Simulation summary

Crystal  Space group  System  experiment  Functional  Remark  Result
YSc4InN6  #156  -  -  TPSSh  -  calculated E_gap 1.08 eV
BeHg3S4  #215  at 2 GPa  -  r²SCAN  -  conduction-band effective mass 0.12 m_e
CdHgZn2S4  Pm  -  -  Stillinger-Weber (force field)  without LO-TO splitting  highest Γ-point phonon frequency 451 1/cm
Cs2AgRhF6  #225  -  -  HLE17  -  conduction-band effective mass 1.36 m_e
Pb5CdSeTe5  P3m1  on the lattice of Pb5ZnSeTe5  -  HSE06  -  calculated min. direct gap 1.379 eV; directionally averaged hole effective mass (harmonic mean) 0.347 m_e
CdIn3Ir4Rh4Al4  #215  -  -  optB88-vdW  -  density of states within about 0.4 eV of the Fermi energy 0.358 states/eV per atom
LaIrSi  P213  at 1 GPa  -  r²SCAN  -  density of states within about 0.4 eV of the Fermi energy 0.353 states/eV per atom
Ta3WS6  R3  -  -  PBEsol  -  volume per atom 17.1 Å³ per atom
Li6PO5F  F-43m  -  -  HSE06  -  conduction-band effective mass 0.65 m_e
Cd3Zn3SeTe5  #10  at 6 GPa  -  r²SCAN  -  longest Zn–neighbour distance in the first coordination sphere 2.938 Å; change in cell volume -9.066 %
MoRu4Ge3  #139  -  -  r²SCAN  -  volume per atom 14.0 Å³ per atom
Ti2AlN MAX phase  -  +1.5% biaxial strain in the (11-20) plane, other dimensions held  unstrained Ti2AlN (MAX phase, P63/mmc): band gap = 0 eV (a metal, no gap)  r²SCAN  -  calculated E_gap 0.00 eV
HfZrS2  Pmma  -  -  vdW-DF3-opt2  -  formation energy per atom -1.71 eV per atom
Nb2Ni7  #12  -  -  MACE-MPA-0 (machine-learned potential)  without LO-TO splitting  highest Γ-point phonon frequency 384 1/cm
Ge2Si2C  #44  -2.4% biaxial strain in the (100) plane  -  PBEsol  -  density of states within about 0.2 eV of the Fermi energy 0.089 states/eV per atom; E_strained − E_unstrained 11.31 meV atom⁻¹; mean in-plane stress σ∥ (positive = tensile) -4.550 GPa
Ni3Mg  #139  -  -  MACE-MPA-0 (machine-learned potential)  -  formation energy per atom -0.05 eV per atom
Mg3AuIn2  #123  -  -  r²SCAN  -  formation energy per atom -0.30 eV per atom
PdAl2Br4Cl2  #139  -  -  PBEsol  -  volume per atom 24.4 Å³ per atom
ZnSc2SnO6  R3  on the lattice of ZnIn2SnO6  -  LDA  -  conduction-band effective mass 0.42 m_e
Hf3S4SeTe  #156  -  -  r2SCAN+D3(BJ)  -  formation energy per atom -1.67 eV per atom
CsNa2AgO2  I4/mmm  -  -  MACE-MPA-0 (machine-learned potential)  -  lowest Γ-point phonon frequency excluding acoustic modes (imaginary reported as negative) 25.16 1/cm
Fe7Co  #47  -  -  EAM (force field)  -  volume per atom 11.6 Å³ per atom
Ru2NiAl  #123  -  -  PET-OMat-S (machine-learned potential)  -  stiffness matrix element C44 159.8 GPa; Voigt-Reuss-Hill Poisson ratio ν_VRH 0.308; longitudinal wave velocity of the polycrystalline aggregate 6.177 km/s; transverse acoustic velocity vT in polycrystalline form 3.254 km/s; Debye temperature from elastic constants 462.0 K
BaHg4Sb2  #12  -  -  MACE-MPA-0 (machine-learned potential)  -  volume per atom 30.9 Å³ per atom